First-principles data

V12Pt3As (space group Pmmm), neutral Pt-on-V antisite (site 2 of 5), 32-atom cell, from the pure elements; DFT (PBEsol); defect formation enthalpy ΔHf -0.13 eV
MnZnTi2O6 (space group R3), Zn_Ti⁰ (site 2 of 2), relative to the pure elements, supercell of 40 atoms; HSE06 hybrid DFT (remark: doubtful: it includes the strain energy of another functional's geometry); defect formation enthalpy ΔHf 6.28 eV
MgCu3Zn9 (space group P-1), V_Zn⁰ (12-fold site), relative to the pure elements, supercell of 26 atoms; N12 (remark: doubtful: it includes the strain energy of another functional's geometry); defect formation enthalpy ΔHf 0.80 eV
Hf5Sb3 (space group Fmmm), Sb_Hf⁰ (4-fold site), Hf-rich case, periodic cell with 32 atoms; MACE-MPA-0 (machine-learned potential); defect formation enthalpy ΔHf 3.83 eV
InGa6AlN8 (space group P3m1), V_N⁰ (site 3 of 8), relative to the pure elements, supercell of 48 atoms; MACE-MPA-0 (machine-learned potential); defect formation enthalpy ΔHf 3.34 eV
Au7GaSn2Sb2 (space group I4/mmm), Ga_Sn⁰, relative to the pure elements, supercell of 24 atoms; SOGGA (remark: doubtful: it includes the strain energy of another functional's geometry); defect formation enthalpy ΔHf 0.26 eV
CaFe2Al3 (space group Cmcm), Al_Fe⁰, relative to the pure elements, supercell of 24 atoms; HSE06 hybrid DFT (remark: doubtful: it includes the strain energy of another functional's geometry); defect formation enthalpy ΔHf -0.10 eV
Fe5Al3B2 (space group P4/mbm), V_Al⁰ (15-fold site), relative to the pure elements, supercell of 40 atoms; SevenNet-l3i5 (machine-learned potential); defect formation enthalpy ΔHf 2.72 eV
Nb2MoRu (space group Fm-3m), N_i⁰, relative to the pure elements, supercell of 32 atoms; DFT-LDA (remark: doubtful: it includes the strain energy of another functional's geometry); defect formation enthalpy ΔHf -1.18 eV
In3Ga2N5 (space group Imm2), neutral In vacancy (site 2 of 2), 30-atom cell, from the pure elements; DFT (PBEsol); defect formation enthalpy ΔHf 6.09 eV
Sn3Ge13 (space group Cm), V_Ge⁰ (site 7 of 13), Sn-rich case, periodic cell with 48 atoms; MACE-MPA-0 (machine-learned potential) (remark: doubtful: a label or description may not fit the structure that was computed); defect formation enthalpy ΔHf 1.70 eV
SrRh6GeAs3 (space group P-6m2), V_Rh⁰ (11-fold site), relative to the pure elements, supercell of 33 atoms; r2SCAN meta-GGA; defect formation enthalpy ΔHf 1.33 eV
NiAu4Zn3 (space group P4/mmm), neutral Au vacancy (next to 6 Au, 4 Ni and 4 Zn), 32-atom cell, from the pure elements; r²SCAN+SOC; defect formation enthalpy ΔHf 0.98 eV
Zr2TaC2 (space group C2/c), neutral Zr interstitial, 30-atom cell, from the pure elements; DFT (PBEsol); defect formation enthalpy ΔHf 4.36 eV
Hf4TaNb3N8 (space group Pm), V_Hf⁰ (site 2 of 4), relative to the pure elements, supercell of 32 atoms; r²SCAN+SOC (remark: doubtful: it includes the strain energy of another functional's geometry); defect formation enthalpy ΔHf 3.56 eV
Zr2FeSi2 (space group C2/m), C_i⁰, relative to the pure elements, supercell of 30 atoms; HSE06 hybrid DFT (remark: doubtful: it includes the strain energy of another functional's geometry); defect formation enthalpy ΔHf 1.01 eV